When an atomically thin sheet of ZnSnTe₂ is calculated with PBE+D3(BJ) (remark: doubtful), the conduction band minimum below the vacuum level is 4.61 eV.
When orthorhombic NiPt₂Co (Pmmm) is calculated with AM05, the magnetization M is 0.80 Bohr magnetons per atom.
When trigonal GaAlB₂P₄ (P3m1) (1/1 SL) is calculated with PBEsol, the enthalpy of formation is -0.17 eV/atom.
We ran HSE06@PBE on monoclinic Cd₂ZnMgSe₄ (Pm) (1/1 SL) and found that its theoretical electronic band gap is 1.83 eV.
We ran PBEsol on monoclinic NiCoFe₂B₄ (Pm) (1/1 SL) and found that its theoretical electronic band gap is 0.00 eV.
We ran rSCAN on trigonal Ge₃Sn (P3m1) and found that its DOS within ~0.4 eV of E_F is 0.080 states/eV per atom.
We ran optB88-vdW on AlCdC2Ni6 (P4/mmm) (2 + 2 superlattice) and found that its DOS within ~0.4 eV of E_F is 0.541 states/eV per atom.
When orthorhombic PdPtGe₂ (Pmc2₁) is calculated with LDA (VWN), the DOS within ~0.4 eV of E_F is 0.296 states/eV per atom.
We ran MACE-MPA-0 (machine-learned potential) on trigonal AlInN₂ (P3m1) and found that its V/N is 13.2 A^3/atom.
When orthorhombic WMoGe₂Si₂ (Aem2) (2/2 SL) is calculated with PBEsol, the ρ is 9.443 g/cm^3, the average nearest-neighbor distance is 2.620 Å, the a-axis length is 9.195 Å, the cell length b is 4.598 Å, the lattice parameter c is 8.007 Å and the average bond length from Mo to its 10 closest atoms is 2.654 Å.
We ran PET-OMat-S+D3(BJ) (machine-learned potential) on an atomically thin sheet of GaScS₃ and found that its enthalpy of formation is -1.33 eV/atom.
We ran RPBE on hexagonal Ru₆MoW (P6̄m2) and found that its DOS within ~0.4 eV of E_F is 0.990 states/eV per atom.